Calculated properties

| Formula | Symmetry | System | Theory | Remark | Result |
|---|---|---|---|---|---|
| HgO | P3221 | neutral O vacancy, under -0.75% of biaxial strain in the (0001) plane, 24-atom cell | PBE+D3(BJ) | - | mean radial shift ⟨Δr⟩ of the defect's first neighbours (negative if inward) -0.300 Å; maximum atomic displacement in the host lattice 0.335 Å |
| GaAlAs2 | - | (11-20) film, about 10 Å thick ({110} on the underlying cubic axes), with Sb for the outermost As | GGA-PBE | - | CBM depth below vacuum 4.21 eV |
| MgCdZn2O4 (010) | Cm | slab thickness = 8.3 Å | GGA-PBEsol | - | mean nearest-neighbour distance 1.953 Å; geometric slab thickness excluding atomic radii 7.013 Å; minimum interatomic distance 1.861 Å |
| In3AsSb2 (010) | Imm2 | slab thickness = 20.3 Å | GGA-PBEsol | doubtful: the gap is so narrow that the bands may be crossed or inverted | theoretical smallest direct gap 0.139 eV |